[r2SCAN+rVV10] hydroxylated hexagonal La2O3(0001), with 10.0 OH per nm², surface O atom (bonded to 2 La, and to Ti of the adsorbate; 0.1 Å below the adsorbate-free surface's top heavy atom) beside the adsorbed product of the step O-Ti(NMe2)3* + H2O → O-Ti(NMe2)2(OH)* + HNMe2 (earlier: Ti(NMe2)4 binds at O-H and loses NMe2 as HNMe2), coverage 0.83 per nm² (remark: one of several forms of this termination; the surface is metastable, as it has a lower form; the product may have lower forms): minimum bond distance r_min(O–La) = 2.51 angstrom, maximum O–La bond length = 2.60 angstrom, interatomic distance of the O-Ti bond (substrate to adsorbate) = 1.77 angstrom
[hybrid DFT (HSE06)] Hf0.5Zr0.5O2 in the monoclinic P21/c phase, La substituting on 12.5% of cation sites and F on 6.25% of anion sites, fully relaxed Hf14Zr14La4O60F4 supercell, one special quasi-random structure: mean strain-clamped static permittivity, electronic plus ionic = 19.6, minimum principal static dielectric constant (clamped, constant strain) = 17.5, intermediate principal component of the static permittivity tensor (clamped) = 19.2, maximum principal static dielectric constant, strain-clamped = 22.0
[PBEsol ΔSCF on r2SCAN+rVV10 geometries] bare amorphous Al2O3, surface Al atom (bonded to 3 O, and to F of the adsorbate; 0.2 Å below the adsorbate-free surface's top heavy atom) beside intact adsorbed WF6, coverage 0.90 per nm² (remark: its lab check passed, but had no case like this; one small patch, and a learned potential made the glass; partly dissociated, with a bond stretched by over 18%; at best metastable, as a reacted form is lower): aluminum 2p3/2 core-electron binding energy shift (ΔCEBE) from the same level in the substrate = 0.44 eV
[r2SCAN+rVV10] Si(111)–OH at 100% coverage of the Si atop sites, band of the antisymmetric Si-C stretch of CH3 bonded to Si (mixed with the rock of CH3 bonded to Si; 2 modes per cell) at the reacting site after the step O-H* + SiMe3(NMe2) → O-SiMe3* + HNMe2, 1.2 nm² surface cell (remark: an idealized termination; the product may have lower forms): average length of the bonds undergoing the stretching vibration = 1.862 angstrom, k_∥ (Cartesian, interatomic, along the bond) = 15.0 eV/Å², proportion of the band due to the named motion = 49 %
[LAK on r2SCAN geometries] amorphous In-Zn mixed oxide with a molar In-to-Zn ratio of 1:1, O atom (bonded to 2 In and 2 Zn; 3.86 Å from the defect) at an O vacancy holding two H (charge 0; as two H on metals; the missing O was bonded to 3 In and 1 Zn; nearest metals Zn at 1.9 Å, In at 2.1 Å, In at 2.2 Å, In at 2.8 Å and In at 3.0 Å) (remark: such values missed their lab check; a learned potential made the glass): ¹⁷O quadrupolar coupling constant C_Q = 4.43 MHz
[HSE06 on r2SCAN geometries] amorphous Ga-Zn mixed oxide with a molar Ga-to-Zn ratio of 5:1, Ga atom (bonded to 4 O; to 5 O without the defect; 2.13 Å from the defect) at an O vacancy holding one H (charge +1; as H on metal; the missing O was bonded to 3 Ga; nearest metals Ga at 1.9 Å, Ga at 2.0 Å, Ga at 2.1 Å, Ga at 3.0 Å and Ga at 3.5 Å) (remark: such values missed their lab check; a learned potential made the glass): ⁷¹Ga NMR quadrupolar coupling parameter C_Q = -22.9 MHz
[r2SCAN+rVV10] single Ca atom on unsupported 1H-phase MoSe2 monolayer with one substitutional O at an upper-face Se site, relaxed adsorption configuration, approached from below (remark: this method missed its lab check): height relative to the layer mid-plane (negative below) = -3.69 angstrom
[LAK on r2SCAN geometries] amorphous indium gallium zinc oxide with an atomic ratio of In:Ga:Zn = 1:3:2, Zn atom (bonded to 3 O; to 4 O without the defect; 2.06 Å from the defect) at an O vacancy (charge 0; the missing O was bonded to 1 In, 2 Ga and 1 Zn; nearest metals In at 1.6 Å, Ga at 2.0 Å, Zn at 2.1 Å, Ga at 2.2 Å and Zn at 3.6 Å) (remark: such values missed their lab check; a learned potential made the glass): C_Q(⁶⁷Zn) = 28.8 MHz
[harmonic transition-state theory on rev-vdW-DF2] reaction Ir(CH2CHCHCH2)(Cp)* → Ir(Cp)* + CH2CHCHCH2* on Ir(111) precovered with 5.6 NH per nm², supercell area of 1.61 nm² (remark: this method missed its lab check on clean surfaces' barriers; the layer has a lower arrangement that the search missed; counts from the reactant's rearranged layer; the top may be too high, as its layer is in a higher form than the reactant's; the search may have missed a lower arrangement of the layer; DFT didn't follow the whole path; may be too fast, as any rise to the separated fragments isn't counted): log10 of the probability of reaction per impinging gas molecule at 300 °C, provided the layer does not block it = -16.4
[DFT (r2SCAN)] amorphous In-Ga mixed oxide with a molar In-to-Ga ratio of 1:2, O atom (bonded to 3 Ga; 3.17 Å from the defect) at interstitial H (charge +1; as a hydroxyl; nearest metals Ga at 2.5 Å, Ga at 2.6 Å, Ga at 2.8 Å, Ga at 2.9 Å and In at 3.1 Å) (remark: not checked against measurements; a learned potential made the glass; includes a lasting rearrangement of the glass; without the cell's charged background, about 0.2 eV higher per unit of positive charge; with the core hole its sign may differ): O 1s XPS binding energy shift (initial-state approximation) referenced to the mean of all O sites in the defect-free film = 0.25 eV, change in the atom's initial-state O 1s binding energy on introducing the defect = -0.04 eV
[DFT-PBEsol] a 2-atom Nb cluster on bare C54-TiSi2(001), lowest form found, including any reaction with the surface (remark: the same calculation in r2SCAN+rVV10 missed its lab check; may include a change of the surface itself; it reacts with the surface, and a lower structure may well be missing; the program warned about an electronic state; the thin slab distorts; the surface is metastable, as it has a lower form): mean adsorption energy per atom relative to free atoms (positive = exothermic) = 7.36 eV
[rev-vdW-DF2] Si2H6 adsorbed on the Cl-precovered (6.9 nm⁻²), Ni/Si-terminated NiSi(111) surface, supercell area of 1.16 nm²: adsorbate net charge from Bader charge analysis = 0.16 e, ΔWF on adsorption = -0.42 eV, top harmonic vibrational frequency of the adsorbed species = 2191 1/cm
[rev-vdW-DF2] the reaction RhF6* + Zn* → RhF5* + ZnF* on Rh(111) precovered with 15.9 Zn per nm², 1.01 nm² cell (remark: the barrier may be too low, as DFT didn't follow the whole path; DFT didn't follow the whole path): stretched Rh-F bond length in the TS geometry (bond breaking) = 1.89 angstrom, forming F-Zn bond distance at the TS = 4.20 angstrom, abs(ν_imag) at the TS, rigid slab = 20 1/cm, Bader charge on the adsorbate in the transition state (net) = -1.98 e
[DFT (r2SCAN)] wurtzite CdS (P63mc) with Ga on 2.78% of the Cd sites (5.5×10²⁰ cm⁻³), periodic array of neutral dopants, at the undoped r2SCAN+rVV10 lattice, no spin-orbit coupling (remark: the same calculation in HSE06 missed its lab check): theoretical Δ(E_C − E_V) on doping for the host-like band edges = -0.072 eV
[PBEsol on HSE06 geometries] zircon-type hafnium orthosilicate, complex formed by antisite Si on the Hf sublattice and a N atom occupying an O lattice site (Si_Hf–N_O), charge -2, spin 1/2, about C1 symmetry, nucleus: O with 1 Si at 1.60 Å and 1 Hf at 2.01 Å, 2.55 Å from the atom with the most spin: a_iso(¹⁷O) = -13.7 MHz, A_dip(¹⁷O) (A∥ = A_iso + 2A_dip) = -3.34 MHz, ¹⁷O quadrupole coupling constant = -3.15 MHz, ∫(ρ↑ − ρ↓) dV over the atom's Voronoi cell = 0.029 electrons
[HSE06 on r2SCAN geometries] amorphous-phase In2O3, O atom (bonded to 4 In at 2.12 to 2.36 Å), defect-free quenched configuration #6 (remark: such values missed their lab check; a learned potential made the glass): ¹⁷O quadrupolar coupling constant C_Q = 1.80 MHz